Calculations on ScCrAl [Imma, #74] with PBE yield a volume of 17.3 Å^3/atom.

Calculations on RbFe(CO3)2 [P-421m, #113] with r²SCAN yield a calculated E_gap of 2.07 eV.

With HSEsol, we obtain for BaLaGaO4 [Pnma, #62] a calculated E_gap of 5.63 eV.

Calculations on Ti4GeSiC2 [P-6m2] with r²SCAN yield a G-modulus of 121 GPa and a tensile modulus of 294 GPa.